{"formula": "monoclinic CuCa2Cl5", "sg": "C2/m, No. 12", "xc": "r²SCAN+rVV10", "mean atomic volume [Å^3/atom]": 27.3}
{"formula": "trigonal MoSc2C2N", "sg": "P-3m1, No. 164", "xc": "r2SCAN", "mass per unit volume [g/cm3]": 5.55, "E_compound − E_competing phases [meV per atom]": 18, "cohesive energy [eV/atom]": 6.63, "density of states at the Fermi energy [per eV per atom]": 0.35}